Simulation summary

formula  method  remark  Allen-Feldman thermal conductivity at 300 K [W/(m K)]  thermal diffusivity at 300 K [mm²/s]
amorphous C89H11 at 3.221 g/cm³  r2SCAN+rVV10  a learned potential made the glass; the glass is under strong stress; this method failed its lab check; its conductivities tend to be low  2.39  1.21
amorphous Hf–Al–O–N (24.1 at.% Hf, 16 at.% Al, 35.3 at.% O and 24.6 at.% N)  r2SCAN+rVV10  a learned potential made the glass; this method failed its lab check; its conductivities tend to be low  0.779  0.320